Calculated properties

LAK on r2SCAN geometries run on amorphous InGaZnO4 (cooled at 270 K/ps), O atom (bonded to 1 In and 2 Ga; 3.11 Å from the defect) at an O vacancy (charge 0; the missing O was bonded to 2 In, 1 Ga and 1 Zn; nearest metals Ga at 1.5 Å, Zn at 2.2 Å, In at 2.3 Å, In at 2.8 Å and Ga at 3.3 Å) (remark: such values missed their lab check; a learned potential made the glass) finished: electric quadrupole coupling constant C_Q of the O-17 nucleus = 4.33 MHz
r2SCAN with semicore states run on a-InGaZnO (In:Ga:Zn = 5:1:6), O atom (bonded to 3 In and 1 Zn at 1.99 to 2.31 Å), defect-free, melt-quenched sample 2 (remark: such values missed their lab check; a learned potential made the glass) finished: electric quadrupole coupling constant C_Q of the O-17 nucleus = -2.40 MHz